Simulation summary

MoBr₂Cl in #59 was studied in r²SCAN+U+rVV10, where its energy above the ground-state hull equals 38 meV per atom and its ρ_calc equals 4.23 g/cm^3.
Sc₃CoSn in #194 was studied in r²SCAN, where its Fermi-level density of states g(EF) in the presence of SOC equals 0.27 per eV per atom.
ErHg₃ in #194 was studied in r²SCAN (remark: metallic, and in good metals electrons carry most of the heat), where its electron thermal conductivity ke at 300 K (WF law) equals 30 W/m-K, its B/G equals 4.08, its longitudinal acoustic velocity equals 2.62 km/s, its vt equals 1.13 km/s, its average sound velocity equals 1.27 km/s, its θ_Debye equals 133 K and its minimum lattice contribution to the thermal conductivity equals 0.34 W/m-K.
Within r²SCAN+U shifted to the HSE06 gap, Ba₇Ca₂Mn₃Cr₂O₂₀ in #12 is found to have a n(589 nm) at 4° from the a axis of 2.05, a refractive index along the b axis at 589 nm of 2.07 and a n(589 nm) nearly ⊥ ab of 2.16.
Within r²SCAN, AgAlSeS in I212121 is found to have a second-order elastic constant C44 of 25.0 GPa, a second-order elastic constant C55 of 14.7 GPa and a second-order elastic constant C66 of 28.8 GPa.
Rb₃Pa₂H₂O₅ in #139 was studied in r²SCAN, where its atomic volume equals 19.3 A^3/atom.
Within r²SCAN, PdGeIrO₆ in #163 is found to have a Pd magnetic moment of -0.25 μB, an Ir magnetic moment of 0.52 μB and an O magnetic moment of 0.08 μB.
Within r²SCAN, Nb₆Al₇ in #166 is found to have a bulk modulus B of 157 GPa.
Within r²SCAN, BaSr2MoN4 in Pmn21 is found to have a conduction-band effective mass of 1.20 m₀.
BaRuZn2In in P4/mmm was studied in r²SCAN, where its width of the hyperbolic region equals 0.00 eV and its average imaginary part of the interband relative permittivity (800–2500 nm) equals 6.6.
Fe₄SnSb₁₂ in #204 was studied in r²SCAN, where its Fermi-level density of states g(EF) in the presence of SOC equals 0.28 per eV per atom.
Y₆AlSi₂ in #71 was studied in r²SCAN, where its total magnetic moment per atom equals 0.03 μB per atom.
Within r²SCAN, AuSn in Cmcm is found to have a width of the hyperbolic region of 0.00 eV and an average imaginary part of the interband relative permittivity (800–2500 nm) of 40.
Within r²SCAN with spin–orbit coupling, KTl2F7 in Cmmm is found to have a VB spin splitting of 0.00 meV, a valence-band spin-splitting coefficient α of 0.00 eV Å, a conduction-band spin splitting of 0.00 meV and a coefficient α of the linear-in-k spin splitting in the conduction band of 0.00 eV Å.
rubidium germanium iodide (RbGeI₃) in #62 was studied in r²SCAN+rVV10 shifted to the HSE06 gap, where its refractive index na at 589 nm equals 2.55, its refractive index along the b axis at 589 nm equals 2.67 and its c-axis refractive index at 589 nm equals 2.51.
Within r²SCAN, Ba₃Rh₂ZrO₉ in #194 is found to have a Curie point of 134 K, a MFA critical temperature Tc of 609 K, a Curie–Weiss temperature of 609 K and a magnon band width of 613 meV.
Within HSE, CrVF5 in C2/c is found to have a calculated direct band gap of 2.28 eV.
Within r²SCAN, BaYZn2 in P4/mmm is found to have a reflectivity (450 nm) of 54 %, a reflectivity (550 nm) of 54 %, a reflectivity (633 nm) of 52 % and a reflectivity (650 nm) of 52 %.
Sc2Fe3Pt in P63/mmc was studied in r²SCAN, where its L* (CIELAB colour) equals 78, its color coordinate a* equals 3, its CIELAB b* equals 4 and its chroma (C*ab) equals 5.
Within r²SCAN+rVV10, Y₅RhTe₄ in #139 is found to have a second-order elastic constant C11 of 104 GPa, a second-order elastic constant C12 of 62.6 GPa, a second-order elastic constant C13 of 33.7 GPa, a second-order elastic constant C33 of 116 GPa, a second-order elastic constant C44 of 29.0 GPa and a second-order elastic constant C66 of 75.4 GPa.
BaAuScTe₃ in #11 was studied in r²SCAN+rVV10 shifted to the HSE06 gap, where its long-wavelength index of refraction equals 3.12, its ε_inf equals 9.74, its n(589 nm) equals 3.86, its long-wavelength birefringence equals 0.205, its refractive-index anisotropy at 589 nm equals 0.647 and its E_onset (direct absorption, α = 1/μm) equals 1.01 eV.
PbCo₃(P₂O₇)₂ in #14 was studied in r²SCAN+U, where its electron effective mass mn* (density of states) equals 26 m₀, its conduction band effective density of states Nc at 300 K equals 3.3e+21 per cm³, its energy offset of the next same-spin conduction band equals 0.00 eV, its effective mass of holes equals 20 m₀, its hole DOS mass mdh equals 12 m₀ and its effective DOS Nv (T = 300 K) equals 1e+21 per cm³.
C₇H₅N₃S₂ in #14 was studied in r²SCAN+rVV10, where its electron effective mass mn* (density of states) equals 4.2 m₀, its conduction band effective density of states Nc at 300 K equals 2.2e+20 per cm³, its spacing of the two lowest CBs equals 0.00 eV, its effective mass of holes equals 6.5 m₀, its hole DOS mass mdh equals 8.3 m₀ and its effective DOS Nv (T = 300 K) equals 6e+20 per cm³.
Within r²SCAN, Au2GeTe in R-3m is found to have a N(EF) of 0.45 per eV per atom.